Calculated properties

## amorphous HfO$_{2}$ with 6.7 OH per 100 Å² of surface, reaction SiMe3(NEt2) → SiMe3* + NEt2* (SiMe3(NEt2) = (diethylamino)trimethylsilane), lateral cell area 1.19 nm², under 10 Pa of gas
transition-state theory on optB88-vdW//r2SCAN+rVV10 results
remark: r2SCAN+rVV10 missed its lab check on sticking probabilities; a product has no bond to the surface, and might desorb; one patch of a glass that a learned potential made; the product can fall back, so it assumes a further step that takes 1 s; with estimated vibrations
log10(net TOF / s⁻¹) at 150 °C, without competing reactions: -11.5
log10(net TOF / s⁻¹) at 250 °C, without competing reactions: -11.6
log10(net TOF / s⁻¹) at 350 °C, without competing reactions: -12.5
log10(net TOF / s⁻¹) at 450 °C, without competing reactions: -13.2

## bare W(110), reaction HfCp(NMe2)3 → C11H22HfN3* + H* (by C-H scission; HfCp(NMe2)3 = (cyclopentadienyl)tris(dimethylamido)hafnium) at a full inhibitor layer of acetic acid (bound by AcOH → C2H3O2* + ½ H2; 7.4 per nm²), 1.48 nm² cell, gas at 10 Pa
transition-state theory on rev-vdW-DF2//r2SCAN+rVV10 results
remark: not checked against measurements; from a constrained structure, not a true saddle; the final products' energy is unknown; the inhibitors move aside, over an unknown barrier; with estimated vibrations
log10(net TOF / s⁻¹) at 150 °C, without competing reactions: -52.7
log10(net TOF / s⁻¹) at 250 °C, without competing reactions: -44.0
log10(net TOF / s⁻¹) at 350 °C, without competing reactions: -38.0

## amorphous SiO2 with 4.1 OH per nm², reaction Ru(tmm)(CO)3 → Ru(tmm)(CO)2* + CO (Ru(tmm)(CO)3 = tricarbonyl(trimethylenemethane)ruthenium) at a full inhibitor layer of methanesulfonic acid (bound by MeSO3H + OH* → CH3SO3* + H2O; 3.4 per nm²), less one molecule per cell,, 1.45 nm² cell, gas at 10 Pa
transition-state theory on optB88-vdW//r2SCAN+rVV10 results
remark: not checked against measurements; a product has no bond to the surface, and might desorb; one patch of a glass that a learned potential made; the slab has a lower form; with estimated vibrations
log10(net TOF / s⁻¹) at 150 °C, without competing reactions: -12.3
log10(net TOF / s⁻¹) at 250 °C, without competing reactions: -10.1
log10(net TOF / s⁻¹) at 350 °C, without competing reactions: -8.7

## amorphous Al2O3 with 7.2 OH per nm², reaction O-H* + AlMe2(OiPr) → O-AlMe(OiPr)* + CH4 (AlMe2(OiPr) = isopropoxodimethylaluminium) at a full inhibitor layer of acetic acid (bound by AcOH + OH* → C2H3O2* + H2O; 5.4 per nm²), less one molecule per cell,, 1.11 nm² cell, gas at 10 Pa
transition-state theory on r2SCAN+rVV10 results
remark: not checked against measurements; one patch of a glass that a learned potential made; the reference layer relaxed to a lower form; the slab has a lower form; with estimated vibrations
log10(net TOF / s⁻¹) at 150 °C, without competing reactions: -5.3
log10(net TOF / s⁻¹) at 250 °C, without competing reactions: -3.0
log10(net TOF / s⁻¹) at 350 °C, without competing reactions: -3.1

## clean Cu(111), reaction Ru(tmm)(CO)3 → Ru(tmm)(CO)2* + CO* (Ru(tmm)(CO)3 = tricarbonyl(trimethylenemethane)ruthenium) at a full inhibitor layer of hexanethiol (bound by HexSH → C6H13S* + ½ H2; 6.1 per nm²), lateral cell area 1.48 nm², under 10 Pa of gas
transition-state theory on rev-vdW-DF2//r2SCAN+rVV10 results
remark: not checked against measurements; a surface atom is drawn up, over an unknown barrier; from a constrained structure, not a true saddle; the final products' energy is unknown; with estimated vibrations
log10(net TOF / s⁻¹) at 150 °C, without competing reactions: -103.1
log10(net TOF / s⁻¹) at 250 °C, without competing reactions: -83.5
log10(net TOF / s⁻¹) at 350 °C, without competing reactions: -70.2

## clean Ru(0001), reaction SiH3(NiPr2) → SiH2(NiPr2)* + H* (SiH3(NiPr2) = (diisopropylamino)silane) at a full inhibitor layer of (dimethylamino)trimethylsilane (bound by SiMe3(NMe2) → SiC5H14N* + ½ H2; 1.9 per nm²), lateral cell area 1.57 nm², under 10 Pa of gas
transition-state theory on r2SCAN+rVV10 results
remark: not checked against measurements; other bonds change too; the inhibitors move aside, over an unknown barrier; with estimated vibrations
log10(net TOF / s⁻¹) at 150 °C, without competing reactions: 4.3
log10(net TOF / s⁻¹) at 250 °C, without competing reactions: 4.3
log10(net TOF / s⁻¹) at 350 °C, without competing reactions: 4.3

## Cu$_{2}$O(100) with a bridging OH density of 5.6 nm⁻², as a model of the native oxide on Cu, reaction RuCp2 → C10H9Ru* + H* (by C-H scission, and then H2O leaves to the gas, taking the surface's OH with it; RuCp2 = bis(cyclopentadienyl)ruthenium), lateral cell area 1.43 nm², under 10 Pa of gas
transition-state theory on optB88-vdW//r2SCAN+rVV10 results
remark: r2SCAN+rVV10 missed its lab check on sticking probabilities; a lower path may exist; an upper limit
log10(net TOF / s⁻¹) at 150 °C, without competing reactions: -7.3
log10(net TOF / s⁻¹) at 250 °C, without competing reactions: -5.9
log10(net TOF / s⁻¹) at 350 °C, without competing reactions: -4.9
log10(net TOF / s⁻¹) at 450 °C, without competing reactions: -4.1

## amorphous Ta$_{2}$O$_{5}$ with 4.7 OH per 100 Å² of surface, reaction Ru(PhEt)(Et-chd) → RuC8H12* + C8H10* (Ru(PhEt)(Et-chd) = (1-ethyl-1,4-cyclohexadiene)(ethylbenzene)ruthenium), lateral cell area 1.27 nm², under 10 Pa of gas
transition-state theory on optB88-vdW//r2SCAN+rVV10 results
remark: r2SCAN+rVV10 missed its lab check on sticking probabilities; a by-product's leaving isn't counted; a lower path may exist; crowded by its periodic images; one patch of a glass that a learned potential made; the product can fall back, so it assumes a further step that takes 1 s; the saddle may be that of another motion; the slab has a lower form; with estimated vibrations
log10(net TOF / s⁻¹) at 150 °C, without competing reactions: -13.2
log10(net TOF / s⁻¹) at 250 °C, without competing reactions: -11.0
log10(net TOF / s⁻¹) at 350 °C, without competing reactions: -11.4
log10(net TOF / s⁻¹) at 450 °C, without competing reactions: -12.0

## β-Si$_{3}$N$_{4}$(0001) surface with OH and NH densities of 6.0 and 6.0 nm⁻², respectively, reaction O-H* + Ru(PhEt)(Et-chd) → O-Ru(PhEt)(Et-chd·H)* (Ru(PhEt)(Et-chd) = (1-ethyl-1,4-cyclohexadiene)(ethylbenzene)ruthenium), lateral cell area 1.50 nm², under 10 Pa of gas
transition-state theory on optB88-vdW//r2SCAN+rVV10 results
remark: r2SCAN+rVV10 missed its lab check on sticking probabilities; a lower path may exist; the product can fall back, so it assumes a further step that takes 1 s; the slab has a lower form
log10(net TOF / s⁻¹) at 150 °C, without competing reactions: -10.8
log10(net TOF / s⁻¹) at 250 °C, without competing reactions: -11.8
log10(net TOF / s⁻¹) at 350 °C, without competing reactions: -12.5
log10(net TOF / s⁻¹) at 450 °C, without competing reactions: -13.0

## amorphous TiO$_{2}$ with 4.1 OH per 100 Å² of surface, reaction [C5H7O2]* + HfCl4 → Cl* + [C5H7O2]HfCl3* at a full inhibitor layer of acetylacetone (enol) (bound by Hacac + OH* → C5H7O2* + H2O; 2.0 per nm²), lateral cell area 1.46 nm², under 10 Pa of gas
transition-state theory on rev-vdW-DF2//r2SCAN+rVV10 results
remark: not checked against measurements; a higher saddle may lie on the way; one patch of a glass that a learned potential made; the product can fall back, so it assumes a further step that takes 1 s; with estimated vibrations
log10(net TOF / s⁻¹) at 150 °C, without competing reactions: -9.6
log10(net TOF / s⁻¹) at 250 °C, without competing reactions: -7.8
log10(net TOF / s⁻¹) at 350 °C, without competing reactions: -8.1